DFT results

HSE06 hybrid DFT run on hexagonal intermetallic MoRu5 [P-62m, no. 189] finished: mean density of states in a window of roughly ±0.2 eV centred on EF = 0.617 states/eV per atom
HSE06 hybrid DFT run on PdWP2 [P63/mmc] finished: mean density of states in a window of roughly ±0.2 eV centred on EF = 0.173 states/eV per atom, G_VRH = 84.05 GPa, isotropic Young's modulus in the Voigt–Reuss–Hill (VRH) scheme = 221.1 GPa, elastic stiffness constant C11 = 285.4 GPa, elastic stiffness constant C12 = 143.7 GPa, elastic stiffness constant C13 = 155.0 GPa